{"compound": "Si self-diffusion in bulk diamond-cubic Si", "system": "q = 0", "method": "PBEsol", "remark": "not checked against measurements; not relaxed in its magnetic state", "V_Si formation energy [eV]": 3.53}
{"compound": "tetragonal rutile SnO2", "system": "Cr on the Sn site, total magnetic moment 2 μB for q = 0 and 3 μB for q = -1", "method": "DD-r²SCAN", "total mass-weighted distortion ΔQ (0/-1) [amu^½ Å]": 1.09, "largest atom displacement on changing charge state, 0/-1 [angstrom]": 0.10}
{"compound": "hydroxylated (-111)-oriented monoclinic HfO2 surface with 2.3 × 10¹⁴ terminal and 2.3 × 10¹⁴ bridging OH per cm²", "system": "band of the antisymmetric stretch of H bonded to Hf and Si (mixed with the symmetric stretch of H bonded to Hf and Si; the higher in wavenumber of 2 such; one mode per cell) at the reacting site after the step O-H* + SiH3(NSi2H6) → O-SiH3* + disilazane, supercell cross-section 1.3 nm²", "method": "r²SCAN+rVV10", "remark": "such values missed their lab check in r2SCAN+rVV10; the product may have lower forms", "ω_harm [1/cm]": 1676, "harmonic frequency with H replaced by D [1/cm]": 1197}
{"compound": "zinc-blende GaAs", "space_group": "F-43m", "system": "S on As's site next to a vacancy of Ga, net spin 2 μB at charge 0 and 1 μB at charge -1", "method": "HSE06", "remark": "the spin is unsure", "total mass-weighted distortion ΔQ (0/-1) [amu^½ Å]": 3.04, "largest atom displacement on changing charge state, 0/-1 [angstrom]": 0.14}
{"compound": "antipolar o-Hf0.5Zr0.5O2 (Pbca) with 12.5% Y cation substitution compensated by 3.12% vacancies on the O sublattice", "system": "coherent with the (111) plane of the polar phase at -2% biaxial strain, in its own most stable orientation, one SQS supercell (Hf14Zr14Y4O62)", "method": "r2SCAN", "remark": "not checked against measurements", "calculated VBM–CBM gap (counting any defect levels) [eV]": 4.37}
{"compound": "SiO2 on the {0001} faces of 4H-SiC", "system": "Si vacancy with added 3 H (charge -1; 3.4 Å into the 4H-SiC from the interface at the Si face (0001) of 4H-SiC; nearest its centre are H at 1.0 Å, H at 1.0 Å and H at 1.0 Å) in a stack", "method": "PBEsol on HSE06 geometries", "remark": "atoms' shifts narrowly missed their lab check; one small model of the interface", "average initial-state Si 2p BE shift due to the defect for 2 atoms 3.2 Å from its center [eV]": -0.91, "defect-induced C 1s core-level binding energy shift (initial-state approximation, mean of 3 atoms at 3.7 Å from the defect centre, lower-valued of 2 groups there) [eV]": -0.47, "initial-state ΔBE(C 1s) due to the defect (single atom, higher ΔBE of 2 site types 3.7 Å from defect center) [eV]": -0.41}
{"compound": "gas-phase dissociation ScH(iPr)2 → Sc(iPr)2 + H", "method": "CCSD(T)//ωB97X-D3(BJ)", "remark": "not checked against measurements", "dissociation energy at 0 K [eV]": 3.31}
{"compound": "Ge–O bond cleavage of the Ge(GeH3)(OH)2–OGeH3 cluster (native GeOx model) by OH⁻ in water", "system": "3 added explicit waters, c(etchant) = 1 mol/L, along the associative path", "method": "ωB97M-V/SMD//B3LYP-D4", "remark": "this method missed its lab check", "effective activation Gibbs energy at 25 °C (maximum rise above the lowest preceding minimum, reactants included) [kJ mol⁻¹]": 32.8, "log10 of the Eyring rate constant per bond (s⁻¹) at 25 °C and 1 M etchant": 7.0, "log10 of the bimolecular Eyring rate constant per bond (L mol⁻¹ s⁻¹, 25 °C, dilute limit)": 7.0}
{"compound": "amorphous Ga-Zn-O with Ga:Zn = 5:1", "system": "O atom (bonded to 2 Ga and 1 Zn; 3.00 Å from the defect) at interstitial H (charge +1; as a hydroxyl; nearest metals Ga at 2.4 Å, Ga at 2.5 Å, Ga at 2.7 Å, Ga at 3.1 Å and Ga at 3.4 Å)", "method": "r2SCAN", "remark": "not checked against measurements; a learned potential made the glass; includes a lasting rearrangement of the glass; without the cell's charged background, about 0.2 eV higher per unit of positive charge; with the core hole its sign may differ", "initial-state oxygen 1s core-electron binding energy minus its mean value in the film without defects [eV]": -0.15, "O 1s binding energy shift without final-state effects, relative to the same atom in the absence of the defect [eV]": 0.07}
{"compound": "Ru(CO)4 adsorbed on CsCl-type RuSi(110), Ru/Si termination, I precoverage 4.1 nm⁻²", "system": "cell cross-section 0.97 nm^2", "method": "rev-vdW-DF2", "remark": "this method missed its lab check on clean surfaces; it may split as it lands", "adsorption energy relative to that on the clean surface (positive = destabilized) [eV]": 1.01}
{"compound": "amorphous GeSe2 network", "system": "reaction Ge-Se + H2S → Ge-SH + H-Se of one molecule with one Ge-Se bond, for one 2.44 Å Ge–Se bond chosen for its low-energy transition state, attacked Ge coordinated by 2 Se, leaving Se by 2 Ge, Ge–Se–Ge angle 94°", "method": "r²SCAN on r²SCAN+rVV10 geometries", "remark": "the same calculation in r2SCAN+rVV10 missed its lab check on reaction energies; a learned potential made the glass; the attacked bond doesn't fully break", "product-state energy with the free molecule plus empty glass as the zero of energy (negative = more stable) [eV]": 0.52}
{"compound": "amorphous indium gallium zinc oxide with an atomic ratio of In:Ga:Zn = 2:1:3", "system": "O atom (bonded to 1 In, 1 Ga and 2 Zn; 2.98 Å from the defect) at an O vacancy holding two H (charge 0; as two H on metals; the missing O was bonded to 3 In and 1 Zn; nearest metals In at 2.0 Å, In at 2.1 Å, Zn at 2.5 Å, In at 2.6 Å and Zn at 3.2 Å)", "method": "r2SCAN", "remark": "such values missed their lab check; a learned potential made the glass", "¹⁷O QCC (C_Q) [MHz]": 3.57, "asymmetry ηQ of the quadrupole coupling tensor": 0.65}